First-principles data

Formula; Space group; Theory; Remark; Result
trigonal In2CuNi3Hf2; P3m1, no. 156; DFT (r2SCAN); -; "5s-projected electron count per In site in the occupied bands 1.2; occupied In 5s band center relative to the Fermi level -6.60 eV; 5p-projected electron count per In site in the occupied bands 2.6; occupied In 5p band center relative to the Fermi level -3.17 eV"
orthorhombic Co2Y6Ge; Immm, no. 71; DFT (r2SCAN); -; "shortest Co–Co bond length 2.20 angstrom; minimum yttrium–cobalt bond distance d_min 2.73 angstrom; minimum yttrium–germanium bond distance d_min 3.03 angstrom"
cubic Mg6PbO8; Fm-3m, no. 225; hybrid DFT (HSE06); -; "computed minimum direct energy gap 3.83 eV; computed electronic band gap E_g with SOC included 3.83 eV; computed direct band gap with SOC 3.83 eV"
monoclinic Ga2PtY8; C2/m, no. 12; DFT (r2SCAN); -; "mean atoms-in-molecules (AIM) basin volume for Y 22.6 Å³; mean atoms-in-molecules (AIM) basin volume for Pt 41.9 Å³; mean atoms-in-molecules (AIM) basin volume for Ga 37.8 Å³"
hexagonal NbLuB4; P6/mmm, no. 191; DFT (r2SCAN); -; "imaginary part of the dielectric constant due to interband transitions at 3 eV 14; imaginary part of the dielectric constant due to interband transitions at 5 eV 8.8"
rhombohedral SnInAu4Mg2; R-3m, no. 166; DFT (r2SCAN); -; D(E_F) with spin-orbit interaction 0.27 per eV per atom
tetragonal Zn4Pd15Mn; P4/mmm, no. 123; DFT (r2SCAN); -; "shortest Pd–Pd bond length 2.73 angstrom; minimum palladium–zinc bond distance d_min 2.73 angstrom; minimum manganese–palladium bond distance d_min 2.74 angstrom"
orthorhombic Zn2Cu5Pd; Pbam, no. 55; DFT (r2SCAN); -; "4d-projected electron count per Pd site in the occupied bands 9.5; occupied Pd 4d band center relative to the Fermi level -3.41 eV; 3d-projected electron count per Cu site in the occupied bands 9.8; occupied Cu 3d band center relative to the Fermi level -3.12 eV; 3d-projected electron count per Zn site in the occupied bands 10; occupied Zn 3d band center relative to the Fermi level -7.63 eV"
Sc2FeCo3; P63/mmc; DFT (r2SCAN); -; total magnetic moment per atom 0.95 Bohr magnetons per atom
Sc2Co5CuB2; P4/mbm; DFT (r2SCAN); -; "electric field gradient V_zz at Sc 3.07 ×10²¹ V/m²; EFG asymmetry parameter η at the Sc site 0.97; magnitude of the Sc quadrupole coupling constant 16.3 MHz; maximum scandium nuclear quadrupole resonance (NQR) frequency 3.15 MHz; electric field gradient V_zz at Cu 0.09 ×10²¹ V/m²; EFG asymmetry parameter η at the Cu site 0.00"
GaTa2V2Se8; Imm2; DFT (r2SCAN); -; "N_V (300 K) 2.5e+20 cm⁻³; energy offset ΔE to the next same-spin valence band 0.00 eV; depth of the opposite-spin valence-band top below the VBM 0.16 eV"
SmTe2; P4/nmm; r2SCAN+rVV10; -; bulk modulus B 64 GPa
cubic Ru2HfSc; Fm-3m, no. 225; DFT (r2SCAN); -; "plasma energy 6.19 eV; RMS Fermi velocity 7.48 ×10⁵ m/s; product of resistivity and mean free path 10.2 ×10⁻¹⁶ Ω m²"
cubic Al2NiTi3N; Fd-3m, no. 227; DFT (r2SCAN); -; "volume-normalised absorption cross-section of a small spherical particle in water over 400–700 nm 16 μm²/μm³; volume-normalised absorption cross-section of a small spherical particle in water over 700–1350 nm 5.0 μm²/μm³"
CaY15O24; C2; DFT (r2SCAN); -; atomic volume 15.0 A^3/atom
tetragonal Mn2ThGe2; I4/mmm, no. 139; r2SCAN+SOC; -; "magnetocrystalline anisotropy constant 1.99 MJ/m³; magnetocrystalline anisotropy energy 0.59 meV per magnetic atom"
monoclinic Al2In3La2; C2/m, no. 12; DFT (r2SCAN); -; C46 -11.3 GPa
tetragonal Al3Pd2Rh; P4/mmm, no. 123; DFT (r2SCAN); -; resistivity–mean free path product along the worst axis 13.5 ×10⁻¹⁶ Ω m²
orthorhombic RhNiCuS4; Imma, no. 74; DFT (r2SCAN); -; "minimum copper–sulfur bond distance d_min 2.26 angstrom; minimum nickel–sulfur bond distance d_min 2.28 angstrom; minimum rhodium–sulfur bond distance d_min 2.35 angstrom"
Er4Si2O7S3; I41/amd; hybrid DFT (HSE06); 4f levels left out; computed minimum direct energy gap 3.64 eV
orthorhombic MgAgO2; Cmmm, no. 65; DFT (r2SCAN); -; atomic volume 11.8 A^3/atom
orthorhombic BiAuAg4; Pmma, no. 51; DFT (r2SCAN); -; "R at λ = 450 nm 69 %; R at λ = 550 nm 70 %; R at λ = 633 nm 71 %; R at λ = 650 nm 71 %"
ScMgSb; P4/nmm; DFT (r2SCAN); -; "volume-normalised absorption cross-section of a small spherical particle in water over 400–700 nm 11 μm²/μm³; volume-normalised absorption cross-section of a small spherical particle in water over 700–1350 nm 4.3 μm²/μm³"
tetragonal Ag3K4Br10; I4/mmm, no. 139; r2SCAN+rVV10; -; "⟨q_Bader⟩(K) 0.88 e; ⟨q_Bader⟩(Ag) 0.65 e; ⟨q_Bader⟩(Br) -0.55 e"
monoclinic AlGa5Ti6; C2/m, no. 12; DFT (r2SCAN); -; "plasma energy 4.47 eV; RMS Fermi velocity 4.34 ×10⁵ m/s; product of resistivity and mean free path 11.2 ×10⁻¹⁶ Ω m²; lowest free-carrier plasma energy 4.01 eV; highest plasma frequency ω_p in any direction 4.69 eV; resistivity × MFP along the best axis 10.2 ×10⁻¹⁶ Ω m²"
tetragonal TaK2FrPo4; I-42m, no. 121; r2SCAN+rVV10 shifted to the HSE06 gap; -; "computed energy difference ΔE (absorption onset minus band gap) 0.05 eV; threshold energy for direct absorption of 10 per micrometer 2.18 eV; α at 589 nm (direct transitions only) 8.6 per μm; limiting efficiency of a 0.5-micrometre-thick solar cell based on the direct absorption spectrum 28.4 %"
tetragonal Ga5Mn2V; I4/mmm, no. 139; DFT (r2SCAN); -; mean imaginary dielectric constant ε₂ due to interband transitions at wavelengths of 800 to 2500 nm 35
triclinic C22H22Cl2S2; P-1, no. 2; r2SCAN+rVV10; -; "minimum carbon–hydrogen bond distance d_min 1.08 angstrom; shortest C–C bond length 1.37 angstrom; minimum carbon–sulfur bond distance d_min 1.72 angstrom; minimum carbon–chlorine bond distance d_min 1.73 angstrom"
hexagonal Sn2Co3Y; P6/mmm, no. 191; DFT (r2SCAN); -; "C11 185 GPa; C12 64.1 GPa; C13 69.4 GPa; C33 257 GPa; C44 75.0 GPa"
trigonal Eu2CaI6; P-31m, no. 162; r2SCAN+rVV10; -; formation energy from the elements -1.81 eV per atom
Hf3AlB4; Pmmm; DFT (r2SCAN); -; computed VBM–CBM gap 0.00 eV
monoclinic BeRbCsI4; P21/m, no. 11; r2SCAN+rVV10; -; "5p-projected electron count per Cs site in the occupied bands 6.0; normalized first moment of the occupied Cs 5p projected density of states about the VBM -7.35 eV; 4p-projected electron count per Rb site in the occupied bands 6.0; normalized first moment of the occupied Rb 4p projected density of states about the VBM -9.81 eV; 5p-projected electron count per I site in the occupied bands 5.4; normalized first moment of the occupied I 5p projected density of states about the VBM -1.15 eV"